Simulation summary

| crystal | symmetry | functional | result |
|---|---|---|---|
| LaHfRh2 | No. 63 | r2SCAN | magnitude of e²qQ/h at the Hf site 883 MHz; highest zero-field quadrupole resonance frequency of the Hf nuclei 172 MHz |
| BiPaMoO6 | P-31c | r2SCAN | magnitude of e²qQ/h at the Mo site 7.67 MHz; highest zero-field quadrupole resonance frequency of the Mo nuclei 2.30 MHz; principal EFG component Vzz at the O site 4.04 ×10²¹ V/m²; oxygen electric field gradient (EFG) asymmetry parameter 0.50; magnitude of e²qQ/h at the O site 2.50 MHz; highest zero-field quadrupole resonance frequency of the O nuclei 0.718 MHz |
| PdIn | No. 198 | r2SCAN | magnitude of e²qQ/h at the In site 161 MHz; highest zero-field quadrupole resonance frequency of the In nuclei 26.8 MHz |
| RbTl2BiBr6 | No. 146 | r2SCAN+rVV10 | magnitude of e²qQ/h at the Bi site 0.822 MHz; highest zero-field quadrupole resonance frequency of the Bi nuclei 0.137 MHz |
| ScHfAu4 | No. 123 | r2SCAN | magnitude of e²qQ/h at the Hf site 681 MHz; highest zero-field quadrupole resonance frequency of the Hf nuclei 146 MHz |
| NaLa2InS5 | No. 36 | r2SCAN | magnitude of e²qQ/h at the In site 180 MHz; highest zero-field quadrupole resonance frequency of the In nuclei 29.7 MHz |
| Ba2Rh4InSn3 | No. 115 | r2SCAN | magnitude of e²qQ/h at the In site 36.5 MHz; highest zero-field quadrupole resonance frequency of the In nuclei 6.08 MHz |
| Sr2MnRhO6 | No. 87 | r2SCAN+U | magnitude of e²qQ/h at the Mn site 5.19 MHz; highest zero-field quadrupole resonance frequency of the Mn nuclei 1.56 MHz; principal EFG component Vzz at the Rh site 0.81 ×10²¹ V/m²; rhodium electric field gradient (EFG) asymmetry parameter 0.00 |